According to DFT-r2SCAN, an O atom (bonded to 3 In and 1 Zn; 3.56 Å from the defect) (the lower in coupling of 2 such) at interstitial H (charge -1; as H on metal; nearest metals In at 1.7 Å, Ga at 1.9 Å, Ga at 2.9 Å, In at 3.4 Å and In at 3.5 Å) in non-crystalline InGaZnO4 (remark: such values missed their lab check; a learned potential made the glass; usually not the lowest form at this charge) has a ¹⁷O quadrupole coupling C_Q (eQV_zz/h) of 2.16 MHz and an EFG asymmetry parameter η of 0.23.